## CuCaNa2Br5 (Cmc2_1)
r2SCAN+rVV10 results
splitting of the top two valence bands: 0.00 eV